We ran DFT (r2SCAN) on interstitial O in a stack of monoclinic HfO2(010) between TiN(001) electrodes (4.1 Å from the electrode's outer plane at interface 1, in the monoclinic HfO2, 9.4×10¹³ per cm²) (remark: one site in one model; includes another atom's leaving its site) and found that its defect-induced gain in Bader electrons of the electrode is -0.84, its Bader effective charge of the O atom (negative = electrons gained) is -1.23 e and its nearest-neighbor distance of the O atom, to Hf is 1.92 Å.
We ran hybrid DFT (HSE06) on an O vacancy in a stack of amorphous HfO2 sandwiched between W(110) electrodes, with an excess of 6.2 O per nm² (1.4 Å from the outermost electrode layer at interface 2, site with 1 Hf + 3 W nearest neighbours, areal density 8.8×10¹³ cm⁻²) (remark: one site in one model) and found that its defect-induced gain in Bader electrons of the electrode is 1.13.
We ran DFT (r2SCAN) on an O vacancy in a stack of orthorhombic Hf0.5Zr0.5O2 between TiN(111) electrodes with 5.6 more O per nm² (1.5 Å from the electrode's outer plane at interface 1, at a site bonded to 2 Hf + 3 Ti, 6.3×10¹³ per cm²) (remark: one site in one model; the defect moves or rebonds away from this site) and found that its defect-induced gain in Bader electrons of the electrode is 1.43 and its smallest Ti-Ti separation across the vacancy is 2.85 Å.
We ran DFT (PBEsol) on the Hf site occupied by Si in a stack of amorphous HfO2 between two TaN(001) contacts (2.4 Å from the outermost electrode layer at interface 1, site with 1 N + 6 O nearest neighbours, areal density 8.0×10¹³ cm⁻²) (remark: one site in one model) and found that its defect-induced gain in Bader electrons of the electrode is 1.25 and its Bader effective charge of the Si atom (negative = electrons gained) is 3.16 e.